Compound	Symmetry	System	Functional	Seebeck coefficient at 300 K (doping 1e+18 per cm³) [μV/K]	Seebeck coefficient at 300 K (doping 1e+19 per cm³) [μV/K]	Seebeck coefficient at 300 K (doping 1e+20 per cm³) [μV/K]	Seebeck coefficient at 300 K (doping 1e+21 per cm³) [μV/K]
triclinic Ga₇AlO₁₂	P1̄	positive charge carriers (holes)	r²SCAN + SOC	723	525	328	145